| Formula | Space group | Theory | Result |
|---|---|---|---|
| LaPd$_{2}$Cu | R$\bar{3}$m, rhombohedral | r²SCAN | ε$_{2}$^inter(3 eV) 11; ε$_{2}$^inter(5 eV) 6.2 |
| Sc$_{2}$Rh$_{2}$Au | P4/mbm, tetragonal | r²SCAN | ε$_{2}$^inter(3 eV) 14; ε$_{2}$^inter(5 eV) 9.5 |
| AsTe$_{5}$ | Cmmm, orthorhombic | r²SCAN+rVV10 | ε$_{2}$^inter(3 eV) 5.3; ε$_{2}$^inter(5 eV) 1.6 |
| Rh$_{6}$IrCu | C2/m, monoclinic | r²SCAN | ε$_{2}$^inter(0.5 eV) 273; ε$_{2}$^inter(0.75 eV) 195; ε$_{2}$^inter(1 eV) 125; ε$_{2}$^inter(1.25 eV) 81; ε$_{2}$^inter(1.5 eV) 54; ε$_{2}$^inter(2 eV) 31 |
| Sc$_{8}$GeP$_{3}$Se$_{4}$ | R$\bar{3}$m, rhombohedral | r²SCAN | ε$_{2}$^inter(0.5 eV) 2.4; ε$_{2}$^inter(0.75 eV) 1.1; ε$_{2}$^inter(1 eV) 2.7; ε$_{2}$^inter(1.25 eV) 5.0; ε$_{2}$^inter(1.5 eV) 6.8; ε$_{2}$^inter(2 eV) 8.8 |
| Hf$_{2}$MoB$_{6}$ | P6/mmm, hexagonal | r²SCAN | ε$_{2}$^inter(0.5 eV) 58; ε$_{2}$^inter(0.75 eV) 36; ε$_{2}$^inter(1 eV) 27; ε$_{2}$^inter(1.25 eV) 20; ε$_{2}$^inter(1.5 eV) 15; ε$_{2}$^inter(2 eV) 13 |
| Nb5PdAu4 | P4/mmm | r²SCAN | ε$_{2}$^inter(3 eV) 14; ε$_{2}$^inter(5 eV) 8.4 |
| C15 ScIr$_{2}$ | - | r²SCAN | ε$_{2}$^inter(3 eV) 14; ε$_{2}$^inter(5 eV) 8.3 |